{"formula": "NiAs-type chromium antimonide", "case": "opposite spins on successive (0001) layers", "xc": "SCAN", "remark": "doubtful: it includes the strain energy of another functional's geometry", "ΔE vs. ferromagnetic start [meV per Cr atom]": -104.0}